HISS run on monoclinic HfO₂, Au_Hf, M_tot = 1 μ_B at q = -4, M_tot = 0 μ_B at q = -5 (remark: it has rearranged away from the named sites; one charge is never the lowest (negative U); an unsure charge correction; the host also self-traps holes; such values missed their lab check) finished: spectral width of the emission at T = 0 K (h⁺ capture, initial q = -5) = 0.46 eV
HSE06 run on beta-Si3N4 (P63/m), Sb on N's site, on the N site with 3 Si neighbours at a mean 1.74 Å, net spin 0 μB at charge 0 and 1 μB at charge -1 (remark: it has rearranged away from the named sites; one charge is never the lowest (negative U); such values missed their lab check) finished: spectral width of the emission at T = 0 K (h⁺ capture, initial q = -1) = 0.71 eV
HSE06 run on 4H-SiC, Rh_Si, at the h site of Si, total magnetic moment 0 μ_B for q = +1 and 1 μ_B for q = 0 (remark: such values missed their lab check) finished: 0 K emission peak width (FWHM) for capture of a CBM electron by the +1 charge state = 0.37 eV, spectral width of the emission at T = 0 K (h⁺ capture, initial q = 0) = 0.36 eV